formula  space group  case  theory  remark  result
elementary step CF<sub>2</sub>C(O)CHC(CF)O* → CC(O)CHC(CF<sub>2</sub>)O* + F* on the Al/Cu-terminated θ-CuAl<sub>2</sub>(101) surface  -  -  harmonic transition-state theory on r2SCAN+rVV10//rev-vdW-DF2  the same calculation in rev-vdW-DF2 missed its lab check on barriers  decadic logarithm of the forward rate coefficient in s⁻¹ at 200 °C 8.9; decadic logarithm of the forward rate coefficient in s⁻¹ at 300 °C 9.5; decadic logarithm of the forward rate coefficient in s⁻¹ at 400 °C 9.9; log10 of the reverse rate constant in s⁻¹ at 300 °C, per site at unit coverages -11.8
amorphous SiO<sub>2</sub> film surface carrying 4.1 fluorine atoms per nm²  -  etch step (*O)3SiF + H(g) → (*O)2SiHF + *O• (H• breaking the Si-O back bond, from the Si side), initial Si site coordination: 1 F at 1.56 Å + 3 O at 1.61/1.62/1.63 Å, A<sub>cell</sub> = 1.45 nm²  transition-state theory on RPBE//r2SCAN+rVV10  r2SCAN+rVV10 missed its lab check on barriers; one patch of a glass that a learned potential made; one site of one small amorphous model; semilocal DFT tends to lower or remove radicals' barriers; the surface is metastable, as it has a lower form  log10 of the reaction rate per free site (s⁻¹) from the gas at 1 Torr and 25 °C -30.2; log10 of the reaction rate per free site (s⁻¹) from the gas at 1 Torr and 250 °C -15.0; log10 of the reaction rate per free site (s⁻¹) from the gas at 1 Torr and 600 °C -7.0
clean GaSb(110)  -  reaction AsH3(g) → AsH2* + H* (dissociative adsorption; AsH2 goes to the Ga atom and H to the Sb atom) at two bonded surface atoms (bare Ga and bare Sb), 1.58 nm² cell  rev-vdW-DF2//r2SCAN+rVV10  not checked against measurements  adsorption energy prior to reaction, negative for binding -0.47 eV; overall reaction energy, from the separated reactants to the product -0.13 eV
amorphous In-Zn oxide (In:Zn = 1:3)  -  O atom (bonded to 2 In and 2 Zn; 2.90 Å from the defect) at an O vacancy holding one H (charge -1; as H on metal; the missing O was bonded to 1 In and 3 Zn; nearest metals In at 1.5 Å, Zn at 1.8 Å, Zn at 1.9 Å, Zn at 2.2 Å and In at 3.3 Å)  r2SCAN  such values missed their lab check; a learned potential made the glass; it may ionize in a larger cell; metals trap two of the electrons, and in HSE06 such forms are almost never as stable as charge +1  ¹⁷O NMR quadrupolar coupling parameter C_Q 1.61 MHz; electric field gradient asymmetry parameter 0.34
free-standing (010) slab of polar orthorhombic (Pca21) HfO<sub>2</sub> with 6 cation layers  -  polar axis c, 2×1 cell, bare, doped with 2 N for O and 1 O vacancy per 53 Å² cell, dopants in the outermost cation layer at the face with the higher vacuum level before doping  one-shot HSE06 on r2SCAN+rVV10 orbitals and geometries  the same calculation in r2SCAN+rVV10 missed its lab check; the doped film is only metastable with the dopants in the middle; includes a rearrangement of a face with the dopants in the middle  segregation energy relative to the middle of the film (negative if favorable) -0.113 eV per N
pristine (110) surface of rutile GeO<sub>2</sub>  -  ordered monolayer of the phosphonic acid C10H6F17O3P (R-PO(OH)2 → RPO3H* + H*, R = 1H,1H,2H,2H-perfluorodecyl, H* on a surface anion), 2.24 molecules/nm², 2 per cell  r2SCAN+rVV10 on rev-vdW-DF2 geometries  this kind of calculation missed its lab check; sensitive to the slab's thickness; such changes were mostly too negative; protons moved, so the layer isn't quite the equation's product  ΔWF upon coating (vacuum-level offset, band bending not included) -0.89 eV
4H-SiC  P6<sub>3</sub>mc  C self-interstitial complexed with As on the Si site (C<sub>i</sub>–As<sub>Si</sub>), ground-state configuration in each charge state  DD-r2SCAN  not checked against measurements  relaxation volume in charge state 0 13.8 Å3; dE_f/dε for biaxial strain in the (001) plane, tension positive, q = 0 -484 meV/%; strain sensitivity of the defect formation energy under [100] uniaxial tensile stress, signed minimum over orientations (q = 0) -270 meV/%; highest slope of formation energy vs. tensile strain among defect orientations, uniaxial stress along [100], charge 0 -39 meV/%
solid Nb(hmds)(CH2tBu)2(C3H9NSi) (CH2tBu has SMILES CC(C)(C)[CH2-], C3H9NSi has SMILES C[Si](C)(C)[N-2])  -  molecular crystal, space group P-1, Z = 4 in the primitive cell, hypothetical structure based on the Ta analogue  rev-vdW-DF2  -  calculated density 1.172 g/cm^3
bare, unpassivated (110) InP  -  C atom (bonded to 3 H and N; one of 2 alike) of intact adsorbed SiMe3(NMe2), adsorption density 0.68 nm⁻²  r2SCAN+rVV10  -  distance from C to its nearest bonded H neighbour 1.09 angstrom; largest bond length d(C–H) 1.10 angstrom; C-N bond distance 1.48 angstrom; height h above the top non-H atom of the adsorbate-free slab 1.6 angstrom
(10-10)-oriented AlN whose outermost Al atoms each carry one NH<sub>2</sub> and whose outermost N atoms each carry one H  -  C atom (in C5H7O2, which has no bond to the surface; bonded to H and 2 C) of reacted acetylacetone (enol) (split into C5H7O2 (with no bond to the surface) and H (on N)), adsorption density 1.08 nm⁻²  HSE06 ΔSCF on r2SCAN+rVV10 geometries  its lab check passed, but had no case like this; other products may be lower  C 1s binding energy (referenced to the vacuum level of the adsorbate-free surface, calibrated to one measured line) 288.02 eV
bulk CuCl  F-43m  etch reaction CuCl(s) + CH3SH(g) → Cu(SCH3)(g) + HCl(g)  ωB97M-V//r2SCAN+rVV10  only r2SCAN+rVV10 has a lab check's verdict  overall reaction energy per atom removed 2.82 eV
TiSi<sub>2</sub> (Strukturbericht C54), (011) twin boundary, Zn on Si site  -  boundary solute density of one atom per 1.13 nm², a, b and c assigned from shortest to longest axis  PBEsol  not checked against measurements; the fracture surfaces are metastable  Rice-Wang embrittlement energy per solute atom, signed negative for embrittlers and positive for cohesion enhancers, solute at its lowest-energy site on either fracture surface -1.01 eV